First-principles data

TaNa2N2 (P-3m1) / PBEsol / bulk elastic modulus: 73 GPa
SiO2 (I-4) / r2SCAN / ε_inf: 2.21 / frequency of the softest optical mode at the Brillouin-zone center: -45 1/cm / highest zone-centre vibrational frequency including the LO shift: 1271 1/cm [experiment: SiO2 (α-quartz, P3121): electronic permittivity 2.4]
NbScPb2O6 (Pa-3) / r2SCAN with the gap of HSE06, with independent particles / k_film(193 nm): 1.63 / index of refraction of the film at 193 nm: 2.41
CoN (F-43m), (331) surface / r2SCAN+rVV10 / surface energy per unit area: 1.80 J/m²